Simulation summary

[transition-state theory on ωB97M-V//r2SCAN+rVV10] a-Si3N4 slab terminated by NH2 (4.3 nm⁻²) and NH (4.3 nm⁻²), reaction N-H* + HfCp2Cl2 → N-Hf(C5H5)2Cl* + HCl (HfCp2Cl2 = dichlorobis(cyclopentadienyl)hafnium), 1.16 nm² surface unit cell, gas-phase pressure of 10 Pa (remark: r2SCAN+rVV10 missed its lab check on sticking probabilities; its edge-sharing tetrahedra may be unusually reactive; one patch of a glass that a learned potential made; the adsorbed and transition states count from slightly different forms of the surface; the slab has a lower form): Arrhenius activation energy of the reaction from the adsorbed state at 250 °C = 0.96 eV, common logarithm of the forward reaction rate coefficient (per second, from the adsorbed state) at 250 °C = 2.2
[PBEsol ΔSCF on r2SCAN+rVV10 geometries] adsorbate-free Ir(111), surface Ir atom (bonded to 9 Ir, and to Cl and Ti of the adsorbate; 0.1 Å above the adsorbate-free surface's top heavy atom) beside intact adsorbed TiCl4, coverage 0.98 × 10¹⁴ cm⁻² (remark: its lab check passed, but had no case like this): Ir 4f7/2 XPS peak position on a Fermi-referenced binding-energy scale calibrated with one measured line = 60.57 eV, Ir 4f7/2 chemical shift referenced to the substrate's own Ir 4f7/2 line = -0.24 eV
[DFT-LDA] 8-formula-unit perovskite CaTiO3 cell containing 1 Y and 1 Ta in place of Ti atoms, lowest-energy configuration found, zero stress, space group P1, pseudocubic axes a ≤ b ≤ c, single-domain response at 0 K and constant strain (remark: the same calculation in r2SCAN+rVV10 missed its lab check; the cell is polar, so this may be a frozen ferroelectric's response; r2SCAN+rVV10 overestimates undoped CaTiO3's permittivity): effective dielectric constant along the b axis over a ±1 MV/cm field range = 115, induced dipole moment per unit volume along b at 1 MV/cm (dielectrically stiffer sense) = 9.45 μC/cm², energy storage density at 1 MV/cm along b, in the stiffer direction = 4.04 J/cm³, induced polarisation along the b axis at 1 MV/cm (softer polarity) = 10.75 μC/cm², volumetric capacitive energy density at 1 MV cm⁻¹ along b, for the field sign giving the larger induced polarization = 4.89 J/cm³
[RPBE on rescaled r2SCAN geometries] RuSi (space group Pm-3m), free-standing 1.24 nm thick (110) film, 6 atomic layers (remark: not checked against measurements): energy per atom relative to the bulk crystal at 0 K = 0.184 eV/atom, excess energy normalized by the nominal surface area at 0 K = 1.44 J/m²